tetragonal Nb4N3 in I4/mmm, calcium diffusing by the vacancy mechanism, replacing niobium, with a niobium-site vacancy as its partner | DFT-r2SCAN | QB(Ca, TS) from Bader charge analysis 1.30 e | μ(Ca) at the transition state 0 Bohr magnetons | relaxation volume at the saddle point 3.2 Å3 | shortest Ca–N separation in the transition-state geometry 2.25 Å